DFT results

With r²SCAN+rVV10 with HSE06 band edges, we obtain for Fm-3m NbC(100) on P63/mmc InGaO3(10-10) (remark: this method failed a lab check: a barrier's change between two metals on one substrate) an electron barrier of 0.21 eV and a hole barrier of 3.09 eV.